HSE run on GaSb finished: volume = 28.9 Å³/atom
r²SCAN+rVV10 run on KBi5Nb4O18 [Cm], (010) surface (remark: from the mean of two faces 2.6 eV apart) finished: semilocal electron affinity = 2.72 eV, semilocal ionisation energy = 5.83 eV
HSE run on monoclinic Sr2Sc2O5 [C2/m, #12] finished: calculated least direct gap = 5.29 eV
r²SCAN+U run on monoclinic Ca2MnZrO6 [P2_1/c, #14] finished: calculated least direct gap = 2.58 eV